## 3C-SiC (F-43m), Zn on Si's site, charge -2, no free-carrier scattering, 1e20 defects/cm³
HSE06 (partly with r²SCAN force constants) + T-matrix and Boltzmann transport results
remark: the same calculation in r2SCAN missed its lab check on dopants that give free carriers; the defect's scattering is probably a little low; may not be converged in the phonon mesh
k_L (T = 300 K, boundary scattering length 20 nm): 30.8 W/mK
k_L (T = 300 K, boundary scattering length 100 nm): 68.6 W/mK
k_L (T = 300 K, boundary scattering length 1000 nm): 117 W/mK